Task: estimate the GAM result for ZrW2MoSe8 (No. 25).
Answer: near-Fermi-level density of states (DOS, window half-width ≈ 0.4 eV) 0.330 states/eV per atom

Q: What does r2SCAN give for LaAu (No. 62)?
A: The near-Fermi-level density of states (DOS, window half-width ≈ 0.4 eV) is 0.815 states/eV per atom.

Q: What does AM05 give for Ca2HfPt7P3 (No. 22)?
A: The near-Fermi-level density of states (DOS, window half-width ≈ 0.4 eV) is 0.337 states/eV per atom.

Task: estimate the PBEsol result for W substituting for Ta in Ta2MoPd (P4/mmm) (1 in 16).
Answer: near-Fermi-level density of states (DOS, window half-width ≈ 0.4 eV) 0.794 states/eV per atom